Simulation summary

rev-vdW-DF2 gives Co₂ClI₅ (space group Amm2) a ΔH_f of -0.49 eV atom⁻¹.
rVV10 predicts that C₇H₅As (space group Pc) has a ΔH_f of 0.20 eV atom⁻¹.
rev-vdW-DF2 gives Mo₂VS₃Se₃ (space group Cm) a ΔH_f of -0.85 eV atom⁻¹.
HSE06 hybrid DFT predicts that Al₅P₄As (space group R3̄m) has a ΔH_f of -0.36 eV atom⁻¹.